Calculated properties

orthorhombic CoPt2Al6 (space group #71) by DFT (r2SCAN) → net spin moment 0.0 μB per atom
orthorhombic Bi2ZnO5 (space group #61) by DFT (r2SCAN) → net spin moment 0.0 μB per atom
trigonal Ir12Zn7Al4Si (space group #164) by DFT (r2SCAN) → net spin moment 0.0 μB per atom
rhombohedral Bi8Te3 (space group #166) by r²SCAN+D4 → net spin moment 0.0 μB per atom